Within r2SCAN, a (131)-oriented monoclinic Hf5TaC6 surface [C2/m, monoclinic] is found to have a surface formation energy of 1.79 J/m². Within r²SCAN+rVV10, the (11-21) surface of Ga5AlSb5As [P3m1] is found to have a surface formation energy of 0.71 J/m². Within r2SCAN, the (021) surface of C49 TiSi2 [Cmcm] is found to have a surface formation energy of 1.63 J/m². a (0001)-oriented rhombohedral Ag4CrSn3Te8 surface [R-3m, rhombohedral] was studied in r2SCAN, where its surface formation energy equals 0.41 J/m². Within r²SCAN+rVV10, a (11-20)-oriented trigonal Na6SeS5 surface [P321, trigonal] is found to have a surface formation energy of 0.42 J/m². a (001)-oriented tetragonal NiPd5 surface [P4/nmm, tetragonal] was studied in r2SCAN, where its surface formation energy equals 1.73 J/m². Within r²SCAN+U+rVV10, the (010) surface of Cu(HSO4)2 [P21/c] is found to have a surface formation energy of 0.42 J/m². Within r²SCAN+rVV10, a (100)-oriented monoclinic La27As22Te7 surface [C2/m, monoclinic] is found to have a surface formation energy of 0.33 J/m². a (011)-oriented orthorhombic RbTaTeO6 surface [Imma, orthorhombic] was studied in r2SCAN (remark: may be polar), where its surface formation energy equals 1.51 J/m². The (310) surface of Rh4CuIn5 [P4/m] was studied in r²SCAN+rVV10, where its surface formation energy equals 1.32 J/m². Within r2SCAN, a (001)-oriented monoclinic ordered Ge0.5Si1.5HCl surface [Pm, monoclinic] is found to have a surface formation energy of 0.05 J/m². a (102)-oriented monoclinic SrAs2O4 surface [P2_1/c, monoclinic] was studied in r2SCAN, where its surface formation energy equals 0.16 J/m². a (11-20)-oriented rhombohedral Au5In surface [R32, rhombohedral] was studied in r²SCAN+rVV10, where its surface formation energy equals 1.05 J/m². Within r2SCAN, the (210) surface of RhIr3Si2 [P-4m2] is found to have a surface formation energy of 2.28 J/m². a (510)-oriented tetragonal Zr3P surface [P4_2/n, tetragonal] was studied in r2SCAN, where its surface formation energy equals 1.91 J/m². a (001)-oriented tetragonal ordered LiHf0.5Zr0.5CoSi surface [P-4m2, tetragonal] (non-spin-polarized) was studied in r2SCAN (remark: may be polar), where its surface formation energy equals 2.00 J/m². The (110) surface of Hf4ReZn3 [Pmmm] was studied in PBEsol, where its surface formation energy equals 2.20 J/m². The (100) surface of CF2 [Pnma] was studied in r²SCAN+rVV10, where its surface formation energy equals 0.12 J/m². Within r2SCAN, a (100)-oriented triclinic Lu2BiSc(BO3)4 surface [P1, triclinic] is found to have a surface formation energy of 0.86 J/m². Within r2SCAN, a (105)-oriented tetragonal Ti6Ru3ZnAl2 surface [I4/mmm, tetragonal] is found to have a surface formation energy of 1.99 J/m². a (10-14)-oriented LN-type zinc metatitanate surface was studied in r2SCAN, where its surface formation energy equals 1.26 J/m². a (120)-oriented orthorhombic ZnBeSe2 surface [Pmn2_1, orthorhombic] was studied in r2SCAN, where its surface formation energy equals 0.38 J/m². Within r2SCAN, a (102)-oriented monoclinic IrGe2 surface [P2/m, monoclinic] is found to have a surface formation energy of 1.15 J/m². The (201) surface of Ni6IrZn3Al2 [P1] (no spin) was studied in r2SCAN, where its surface formation energy equals 1.90 J/m². The (02-21) surface of Hf2IrPdSnAs [R3m] was studied in r2SCAN (remark: may be polar), where its surface formation energy equals 1.91 J/m². Within r2SCAN, the (131) surface of K2CeO3 [C2/m] is found to have a surface formation energy of 0.46 J/m². Within r2SCAN, a (110)-oriented cubic Ta6Ni16Ge7 surface [Fm-3m, cubic] (non-spin-polarized) is found to have a surface formation energy of 2.12 J/m². Within r2SCAN, the (103) surface of TiNiCu [I4mm] (no spin) is found to have a surface formation energy of 2.43 J/m². a (10-11)-oriented trigonal TeS surface [P3_221, trigonal] was studied in r²SCAN+rVV10, where its surface formation energy equals 0.26 J/m². a (100)-oriented monoclinic Ag8Hg3RhSn4Te8Se8 surface [C2, monoclinic] was studied in r²SCAN+rVV10 (remark: perhaps lowered by a distortion), where its surface formation energy equals 0.37 J/m². Within r2SCAN, a (112)-oriented tetragonal TlYW2O8 surface [I-4, tetragonal] is found to have a surface formation energy of 0.23 J/m². a (111)-oriented cubic W2Be3Si surface [P4_332, cubic] was studied in r2SCAN, where its surface formation energy equals 2.38 J/m².